First-principles data

1. CoNiAs2 (space group P-3m1), species: H2S: r2SCAN meta-GGA exothermicity of the H2S uptake reaction 0.75 eV per molecule, H2S uptake by weight in the first reaction step 9.3 %